The reaction AsH3(g) → AsH2* + H* (dissociative adsorption; AsH2 goes to the Al atom and H to the N atom) at two bonded surface atoms (bare Al and bare N) on clean AlN(11$\bar{2}$0) surface (1.07 nm² cell) was studied in r²SCAN+rVV10 (remark: charges from the smooth valence density), where its Bader charge of the reacting N atom at the transition state equals -2.18 e, its Bader charge of the reacting Al atom at the transition state equals 2.37 e, its Bader charge of the reacting As atom at the transition state equals 0.24 e and its Bader charge of the reacting H atom at the transition state equals 0.12 e.
The etch step (*N)2SiF2 + HF(g) + HF(g) → (*N)SiF3 + *NH + HF(g) (HF breaking the Si-N back bond, with a second HF as the proton's relay; once the site has reacted with 1 HF) on NH$_2$/NH-terminated β-Si$_3$N$_4$(10$\bar{1}$0) (4.5 NH$_2$/nm², 4.5 NH/nm²) (1.32 nm² cell) was studied in r²SCAN+rVV10 (remark: charges from the smooth valence density), where its Bader charge of the reacting N atom at the transition state equals -2.04 e and its Bader charge of the reacting Si atom at the transition state equals 3.17 e.
Within r²SCAN+rVV10, the reaction SiH3* → SiH2* + H* (decomposition of an adsorbed fragment; the group's H moves to a surface N atom that is two bonds from its site, and its Si atom bonds to a surface In atom that is three or more bonds from its site) at two bonded surface atoms (In-H and N-SiH3) on otherwise clean InN(10-10) (1.61 nm² cell) is found to have a Bader charge of the reacting N atom at the transition state of -1.40 e, a Bader charge of the reacting In atom at the transition state of 1.47 e, a Bader charge of the reacting Si atom at the transition state of 1.98 e and a Bader charge of the reacting H atom at the transition state of 0.08 e.